Q: What does HSE06 on r2SCAN geometries give for a Zn atom (neighbours O at 1.87, 1.91, 1.93 and 2.24 Å; nearest metal Zn at 2.94 Å; 4.67 Å from the defect) at an O vacancy (charge +1; the missing O was bonded to 2 Ga and 2 Zn; nearest metals Ga at 1.8 Å, Zn at 2.2 Å, Zn at 2.4 Å, Ga at 3.0 Å and Zn at 3.1 Å) in amorphous oxide with a metal composition of In:Ga:Zn = 1:3:6 (remark: a learned potential made the glass; it may ionize in a larger cell; this form is never the stable one in HSE06)?
A: The s-orbital spin population in the atom's PAW sphere is 0.007 electrons, the p component of the local spin magnetization in the PAW sphere is 0.005 electrons and the d contribution to the atomic spin moment inside the PAW sphere is 0.000 electrons.

Task: estimate the LC-ωPBE-D3(BJ)/SMD//B3LYP-D4 with no outer waters result for the aqueous conversion of [YF(H2O)7]²⁺ (dodecahedral, singlet) to [YF(H2O)6]²⁺ (pentagonal bipyramidal, singlet) (reaction balanced with liquid water) (remark: not checked against measurements).
Answer: standard Gibbs energy change (ΔG°, 25 °C) 8.1 kJ mol⁻¹

Q: What does ωB97M-V without VV10//ωB97X-D3(BJ) give for gaseous HfMeCl3 (name: trichloro(methyl)hafnium) (remark: not checked against measurements)?
A: The mean electronic polarisability at zero frequency is 14.0 Å3.

Q: What does hybrid DFT (HSE06) give for a native C interstitial in 3C-silicon carbide in F-43m (most stable geometry for each charge state) (remark: the spin is unsure; not checked against measurements)?
A: The formation energy relative to the unstrained crystal at -1.5% hydrostatic volume strain, defect charge 0 is 287 meV, the formation energy relative to the unstrained crystal at +1.5% hydrostatic volume strain, defect charge 0 is -279 meV, the formation energy relative to the unstrained crystal at -2% biaxial strain in the (001) plane, most stable orientation, defect charge 0 is 182 meV, the formation energy relative to the unstrained crystal at +2% biaxial strain in the (001) plane, most stable orientation, defect charge 0 is -648 meV, the strain-induced shift in formation energy for the lowest-energy defect orientation, uniaxial stress along [110], -1% strain, q = 0 is 49 meV and the strain-induced shift in formation energy for the lowest-energy defect orientation, uniaxial stress along [110], +1% strain, q = 0 is -179 meV.

Q: What does scalar-relativistic MP2 give for an isolated Ti⁰–Ru⁰ atom pair (lowest electronic state found, relative to the separated-atom limit) (remark: not checked against measurements; less sure, as one determinant describes the pair poorly; far from CCSD(T), as second order isn't enough)?
A: The interaction potential at an internuclear distance of 1.3 Å is 11.15 eV, the interaction potential at an internuclear distance of 1.4 Å is 1.437 eV and the interaction potential at an internuclear distance of 1.5 Å is -4.262 eV.

Q: What does rev-vdW-DF2 give for CH3OH adsorbed on the Ni/Si termination of NiSi(111) (remark: this method missed its lab check)?
A: The binding energy to the surface (negative if bound) is -0.84 eV and the ΔEf (vs. CH4(g), H2O(g), H2(g)) is 0.33 eV.

Task: estimate the PBE0-D3(BJ) result for the gas-phase reaction ZnMe2(PH3) → ZnMe2 + PH3 (remark: a ligand is only loosely held).
Answer: Zn-P bond length to the leaving ligand in the reactant 3.104 Å, Σ(Wiberg-Mayer bond orders) to the leaving ligand 0.04, total Bader charge of the departing ligand in the reactant complex 0.03 e and vertical bond dissociation energy, electronic energy only 16 kJ mol⁻¹

Q: What does scalar-relativistic r2SCAN give for an isolated Cl⁰–K⁰ atom pair (interaction energy as a fraction of the bare internuclear repulsion, lowest state identified) (remark: not checked against measurements)?
A: The Coulomb screening factor for atoms 0.15 Å apart is 0.363, the Coulomb screening factor for atoms 0.2 Å apart is 0.278, the Coulomb screening factor for atoms 0.25 Å apart is 0.222, the Coulomb screening factor for atoms 0.3 Å apart is 0.183, the Coulomb screening factor for atoms 0.35 Å apart is 0.148 and the Coulomb screening factor for atoms 0.4 Å apart is 0.120.